## rock-salt HfN (Fm-3m), neutral N vacancy, 32-atom cell, N-rich
GGA-PBE results
E_f: 2.90 eV

## hexagonal KHgAs (P6₃/mmc, no. 194), neutral H interstitial defect (Hᵢ), relative to the pure elements, supercell of 24 atoms
PBE+D3 results
remark: doubtful: it includes the strain energy of another functional's geometry
E_f: 0.70 eV

## rhombohedral InGaPSb (R3m, no. 160), neutral P antisite on the Sb site (P(Sb)), relative to the pure elements, supercell of 28 atoms
GGA-PBE results
E_f: -0.61 eV

## trigonal CdCu₃O₄ (P3m1, no. 156), neutral Cu vacancy (V(Cu)) (site 3 of 3), relative to the pure elements, supercell of 32 atoms
MACE-MPA-0 (machine-learned potential) results
E_f: 1.53 eV

## rhombohedral ZrSiC₂ (R3m, no. 160), neutral Si vacancy (V(Si)), relative to the pure elements, supercell of 64 atoms
SevenNet-l3i5 (machine-learned potential) results
E_f: 5.17 eV

## hexagonal TaMo₃Se₈ (P-6m2, no. 187), neutral Se vacancy (V(Se)) (site 3 of 4), relative to the pure elements, supercell of 36 atoms
PBE+D3(BJ) results
E_f: 3.22 eV

## tetragonal Zn₂Cd₃S₄Te (I-4m2, no. 119), neutral Te antisite on the Zn site (Te(Zn)), relative to the pure elements, supercell of 30 atoms
LDA results
remark: doubtful: it includes the strain energy of another functional's geometry
E_f: 2.76 eV

## monoclinic GaAl₅PAs₅ (Pm, no. 6), neutral As vacancy (V(As)) (site 2 of 5), relative to the pure elements, supercell of 24 atoms
LDA results
remark: doubtful: it includes the strain energy of another functional's geometry
E_f: 4.12 eV

## monoclinic ordered W₀.₅Mo₀.₅O₃ (Pm, no. 6), neutral Mo antisite on the W site (Mo(W)), relative to the pure elements, supercell of 32 atoms
rev-vdW-DF2 results
E_f: 0.57 eV

## monoclinic Ga₈Te₂Se₅S (Pm, no. 6), neutral S self-interstitial (Sᵢ), relative to the pure elements, supercell of 32 atoms
BLYP+D3 results
remark: doubtful: it includes the strain energy of another functional's geometry
E_f: 1.61 eV

## orthorhombic LiB₂C₄ (Amm2, no. 38), neutral C vacancy (V(C)) (site 1 of 3), relative to the pure elements, supercell of 28 atoms
PET-MAD-S 1.6 (machine-learned potential) results
E_f: 2.64 eV

## monoclinic YScAlN₃ (Pm, no. 6), neutral Al vacancy (V(Al)) (6-fold site), relative to the pure elements, supercell of 24 atoms
optB88-vdW results
remark: doubtful: it includes the strain energy of another functional's geometry
E_f: 8.06 eV

## orthorhombic Sb₂Se₃ (Pnma, no. 62), neutral Se vacancy (V(Se)) (3-fold site), Se-rich case, periodic cell with 40 atoms
PBE+D3 results
remark: doubtful: it includes the strain energy of another functional's geometry
E_f: 1.46 eV

## trigonal ordered Cd₀.₇₅Zn₀.₂₅S (P3m1, no. 156), neutral Cd antisite on the Zn site (Cd(Zn)), relative to the pure elements, supercell of 32 atoms
revPBE results
remark: doubtful: it includes the strain energy of another functional's geometry
E_f: 0.39 eV

## inverse spinel CdIn₂O₄ (Imma, no. 74), neutral O self-interstitial (Oᵢ), relative to the pure elements, supercell of 28 atoms
GGA-PBEsol results
E_f: 1.58 eV

## Cd5ZnS3Se3 (P3m1), neutral S vacancy (site 1 of 3), 48-atom cell, from the pure elements
PBE+D3(BJ) results
remark: doubtful: it includes the strain energy of another functional's geometry
E_f: 2.85 eV

## rhombohedral In₂Ga₂P₃As (R3m, no. 160), neutral P antisite on the As site (P(As)), relative to the pure elements, supercell of 32 atoms
r2SCAN+D4 results
remark: doubtful: it includes the strain energy of another functional's geometry
E_f: -0.15 eV

## trigonal In₃GaSe₃S (P3m1, no. 156), neutral S vacancy (V(S)), relative to the pure elements, supercell of 32 atoms
PET-OMat-S (machine-learned potential) results
remark: doubtful: it includes the strain energy of another functional's geometry
E_f: 2.14 eV

## Chevrel-phase BaMo₆S₈, neutral S vacancy (V(S)) (4-fold site), relative to the pure elements, supercell of 30 atoms
PET-OMAD-S (machine-learned potential) results
E_f: 3.39 eV

## tetragonal ordered Sc₀.₇₅Al₀.₂₅N (P4/mmm, no. 123), neutral N vacancy (V(N)) (next to 6 Sc), relative to the pure elements, supercell of 32 atoms
GGA-PBE results
remark: doubtful: it includes the strain energy of another functional's geometry
E_f: 3.81 eV

## Ge2Si5 (P1), neutral Si vacancy (site 1 of 10), 28-atom cell, Si-rich
PET-OMat-S (machine-learned potential) results
E_f: 3.05 eV

## tetragonal Ga₃As₂P (I-4m2, no. 119), neutral As antisite on the P site (As(P)), relative to the pure elements, supercell of 30 atoms
PET-OMAD-S (machine-learned potential) results
E_f: 0.15 eV

## monoclinic SnTi₂O₆ (C2, no. 5), neutral Li interstitial defect (Liᵢ), relative to the pure elements, supercell of 36 atoms
GGA-PBEsol results
E_f: -1.47 eV

## MgSn3O4 (Pmm2), neutral O vacancy (next to 2 Mg and 2 Sn), 32-atom cell, from the pure elements
rev-vdW-DF2 results
E_f: 5.04 eV